Simulation summary

Q: What does r²SCAN give for Cu<sub>9</sub>SbAs<sub>2</sub>S<sub>12</sub> in I-42m?
A: The E<sub>F</sub>-referenced center of mass of the occupied As 4s partial DOS is -13.25 eV, the As 4p orbital occupancy per atom is 2.7, the S 3p orbital occupancy per atom is 4.7 and the E<sub>F</sub>-referenced center of mass of the occupied S 3p partial DOS is -4.48 eV.